First-principles data

Task: estimate the DFT (r2SCAN) result for BaSrLaMnSiHF4 (R3m, #160).
Answer: largest site-resolved magnetic moment 3.21 μB, magnetization 0.00 T and ferromagnetic stabilization energy relative to the lowest competing magnetic order -93 meV per magnetic atom

Task: estimate the DFT (r2SCAN) result for La2ZnIn (Fm-3m, #225) (remark: the magnetic order is undecided).
Answer: largest site-resolved magnetic moment 0.15 μB, magnetization 0.07 T, absolute value of the spin polarization at EF 8 % and ferromagnetic stabilization energy relative to the lowest competing magnetic order 1 meV per magnetic atom

Q: What does DFT (r2SCAN) give for Zr2Cr3Si5 (Ibam) (remark: the magnetic order is undecided)?
A: The largest site-resolved magnetic moment is 1.56 μB, the magnetization is 0.00 T, the absolute value of the spin polarization at EF is 0.00 % and the ferromagnetic stabilization energy relative to the lowest competing magnetic order is -17 meV per magnetic atom.

Task: estimate the DFT (r2SCAN) result for Ti3(CN2)4 (P63/mmc, #194) (remark: the magnetic order is undecided).
Answer: largest site-resolved magnetic moment 0.78 μB, magnetization 0.00 T, absolute value of the spin polarization at EF 0.00 % and ferromagnetic stabilization energy relative to the lowest competing magnetic order -23 meV per magnetic atom

Q: What does DFT (r2SCAN) give for CoGaAl (P2/m) (remark: the magnetic order is undecided)?
A: The largest site-resolved magnetic moment is 0.45 μB, the magnetization is 0.00 T, the absolute value of the spin polarization at EF is 0.00 % and the ferromagnetic stabilization energy relative to the lowest competing magnetic order is -2 meV per magnetic atom.

Q: What does DFT (r2SCAN) give for GaRuO4 (P21/c, #14)?
A: The largest site-resolved magnetic moment is 1.40 μB, the magnetization is 0.00 T and the ferromagnetic stabilization energy relative to the lowest competing magnetic order is -157.4 meV per magnetic atom.

Task: estimate the r2SCAN+U result for MnAlZrO5 (Cc) (remark: the magnetic order is undecided).
Answer: largest site-resolved magnetic moment 3.50 μB, magnetization 0.11 T, absolute value of the spin polarization at EF 37 % and ferromagnetic stabilization energy relative to the lowest competing magnetic order -6 meV per magnetic atom

Task: estimate the r2SCAN+U result for Ni3Fe2SnO8 (P2/m, #10).
Answer: largest site-resolved magnetic moment 3.69 μB, magnetization 0.00 T and ferromagnetic stabilization energy relative to the lowest competing magnetic order -111.3 meV per magnetic atom